| crystal | theory | remark | n-type Schottky barrier [eV] | p-type Schottky barrier [eV] |
|---|---|---|---|---|
| TiAl$_{3}$ (112) [I4/mmm]/AlP (110) [F-43m] | r²SCAN+rVV10 with HSE06 band edges | this method failed a lab check: a barrier's change between two metals on one substrate | 0.60 | 1.67 |